DFT results

Task: estimate the r²SCAN+rVV10 result for the reaction Ru(C6H6)(chd) → C12H13Ru* + H* (by C-H scission; Ru(C6H6)(chd) = (benzene)(1,3-cyclohexadiene)ruthenium) at a full inhibitor layer of (dimethylamino)trimethylsilane (bound by SiMe3(NMe2) → SiC5H14N* + ½ H2; 1.9 per nm²) on Ru (0001), bare (slab cell with a surface area of 1.57 nm²) (remark: the inhibitors move aside, over an unknown barrier).
Answer: length of the reacting C–H bond in the transition-state structure 1.46 angstrom, length of the reacting H–Ru bond in the transition-state structure 1.71 angstrom and length of the reacting C–Ru bond in the transition-state structure 3.07 angstrom

Task: estimate the r²SCAN+rVV10 result for the reaction Mo(cht)(CO)3 → C10H7MoO3* + H* (by C-H scission; Mo(cht)(CO)3 = tricarbonyl(cycloheptatriene)molybdenum) at a full inhibitor layer of acetylacetone (enol) (bound by Hacac → C5H7O2* + ½ H2; 2.7 per nm²) on W (110), bare (slab cell with a surface area of 1.48 nm²).
Answer: length of the reacting C–H bond in the transition-state structure 1.92 angstrom, length of the reacting H–W bond in the transition-state structure 1.90 angstrom and length of the reacting C–W bond in the transition-state structure 3.03 angstrom